Simulation summary

Q: What does r2SCAN give for GaAl3Sb2As2 (space group Amm2)?
A: The mean distance from Sb to its 4 nearest neighbours is 2.632 Å.

Task: estimate the PBEsol result for Ga2AlInAs2BiSb (space group Pm).
Answer: mean distance from Sb to its 4 nearest neighbours 2.663 Å and mean distance from Bi to its 4 nearest neighbours 2.706 Å

Task: estimate the PBE result for Al2As3Ga2Sb (space group Fmm2).
Answer: mean distance from Sb to its 4 nearest neighbours 2.648 Å

Task: estimate the PBE result for BiCoMnSb3 (space group Pm).
Answer: mean distance from Sb to its 4 nearest neighbours 2.706 Å and mean distance from Bi to its 4 nearest neighbours 2.774 Å

Task: estimate the r2SCAN result for Au4In4Sb3Sn (space group Amm2).
Answer: mean distance from Sb to its 4 nearest neighbours 2.924 Å

Q: What does r2SCAN give for Al3As5GaIn2Sb (space group Cm)?
A: The mean distance from Sb to its 4 nearest neighbours is 2.648 Å and the mean distance from As to its 4 nearest neighbours is 2.537 Å.

Q: What does LDA give for Al3In3PSb5 (space group Cm)?
A: The mean distance from Sb to its 4 nearest neighbours is 2.715 Å and the mean distance from P to its 4 nearest neighbours is 2.500 Å.

Task: estimate the PBE result for MnCoBi3Sb (space group Pm).
Answer: mean distance from Sb to its 4 nearest neighbours 2.727 Å and mean distance from Bi to its 4 nearest neighbours 2.822 Å

Task: estimate the PBEsol result for CrKS7Sb2 (space group C2).
Answer: mean distance from Sb to its 4 nearest neighbours 2.374 Å

Q: What does r2SCAN give for Ga5AlSbAs5 (space group P2)?
A: The mean distance from Sb to its 4 nearest neighbours is 2.596 Å and the mean distance from As to its 4 nearest neighbours is 2.469 Å.

Q: What does PBEsol give for Al2AsIn2P2Sb (space group Pm)?
A: The mean distance from Sb to its 4 nearest neighbours is 2.659 Å.

Q: What does PBE give for AsGa5PSb3 (space group P1)?
A: The mean distance from Sb to its 4 nearest neighbours is 2.673 Å.

Task: estimate the PBE result for AlIn3PSb3 (space group Pmm2).
Answer: mean distance from Sb to its 4 nearest neighbours 2.816 Å

Task: estimate the PBEsol result for AsK2Mg2Sb (space group Imma).
Answer: mean distance from Sb to its 4 nearest neighbours 2.908 Å

Q: What does r2SCAN give for Al3GaSb4 (space group Pm)?
A: The mean distance from Sb to its 4 nearest neighbours is 2.672 Å.

Task: estimate the r2SCAN result for Al8As4In2P5Sb (space group Cm).
Answer: mean distance from Sb to its 4 nearest neighbours 2.632 Å and mean distance from As to its 4 nearest neighbours 2.491 Å

Q: What does PBEsol give for As4Sb2Sr3Zn6 (space group C2/m)?
A: The mean distance from Sb to its 4 nearest neighbours is 2.700 Å and the mean distance from As to its 4 nearest neighbours is 2.544 Å.

Q: What does r2SCAN give for Al4AsGa2P2Sb3 (space group P1)?
A: The mean distance from Sb to its 4 nearest neighbours is 2.637 Å.

Task: estimate the r2SCAN result for Al8AsIn2P5Sb4 (space group Cm).
Answer: mean distance from Sb to its 4 nearest neighbours 2.652 Å and mean distance from As to its 4 nearest neighbours 2.546 Å

Task: estimate the PBE result for AlAsGaSb (space group Pm).
Answer: mean distance from Sb to its 4 nearest neighbours 2.652 Å and mean distance from As to its 4 nearest neighbours 2.530 Å

Task: estimate the PBE result for AlAs2Ga2In2Sb3 (space group Cm).
Answer: mean distance from Sb to its 4 nearest neighbours 2.741 Å and mean distance from As to its 4 nearest neighbours 2.610 Å

Task: estimate the r2SCAN result for Al3As3GaSb (space group Amm2).
Answer: mean distance from Sb to its 4 nearest neighbours 2.600 Å

Task: estimate the r2SCAN result for As3B12Bi2P6Sb (space group Pm).
Answer: mean distance from Sb to its 4 nearest neighbours 2.219 Å and mean distance from Bi to its 4 nearest neighbours 2.277 Å

Task: estimate the PBE result for Al3As2Ga2PSb2 (space group Cm).
Answer: mean distance from Sb to its 4 nearest neighbours 2.659 Å and mean distance from P to its 4 nearest neighbours 2.432 Å